Calculated properties

When the (100) surface of Pd2Al (Pnma) (5.4 Å film) is calculated with r2SCAN meta-GGA, the density of states within about 0.2 eV of the Fermi energy is 0.466 states/eV per atom.